We ran r2SCAN+rVV10 on C9H11N3O3S2 (P-1) and found that its volume is 10 Å³ per atom. We ran r²SCAN on HfSc2Zn3 (No. 123) and found that its quadrupole coupling size (Hf) is 584 MHz and its highest NQR line (Hf) is 125 MHz. When FeRuTi6 (No. 139) is calculated with r²SCAN, the electrons per atom (filled shells, Ti 3d) is 2.9, the band centre from the Fermi level (filled shells, Ti 3d) is -1.42 eV, the electrons per atom (filled shells, Fe 3d) is 6.9, the band centre from the Fermi level (filled shells, Fe 3d) is -1.77 eV, the electrons per atom (filled shells, Ru 4d) is 7.4 and the band centre from the Fermi level (filled shells, Ru 4d) is -3.01 eV. We ran r²SCAN on CoRuZnGe (F-43m) (remark: metallic, and in good metals electrons carry most of the heat) and found that its bulk over shear modulus is 2.18, its longitudinal sound speed is 5.51 km/s, its transverse sound speed is 2.94 km/s, its mean sound speed is 3.28 km/s, its Debye temperature is 420 K and its minimum lattice thermal conductivity is 1.2 W/(m K).